First-principles data

HSE06 run on Sn2AuInCu2 (P-4m2) finished: lowest optical phonon at the zone centre (negative if imaginary) = 50.55 cm⁻¹